With r2SCAN+rVV10, we obtain for the (101̄0) surface plane of TlW₃Te₃ [P6₃/m] a specific surface energy of 0.28 J/m^2.
With r2SCAN+rVV10, we obtain for the (110) surface plane of anti-Ruddlesden-Popper Sr₄P₂O (remark: may be polar) a specific surface energy of 1.32 J/m^2.
Calculations on the (110) surface of KBa12Sr3Ir8Ta8O48 [F-43m] with DFT-r2SCAN yield a specific surface energy of 1.77 J/m^2.
With DFT-r2SCAN, we obtain for the (111) surface plane of Pb₄TiO₆ [Cc] a specific surface energy of 0.24 J/m^2.
Calculations on the (100) surface plane of Pt₂Zn [P2/m] with DFT-r2SCAN yield a specific surface energy of 1.60 J/m^2.
With DFT-r2SCAN, we obtain for the (101) surface plane of Sr₄HfTi₃O₁₂ [I4₁/a] a specific surface energy of 1.54 J/m^2.
Calculations on the (012) surface plane of (COS)(CO₂)₇ [P2₁] with r2SCAN+rVV10 yield a specific surface energy of 0.13 J/m^2.
Calculations on the (112) surface of HfGaAl2 [I4/mmm] with DFT-r2SCAN yield a specific surface energy of 1.60 J/m^2.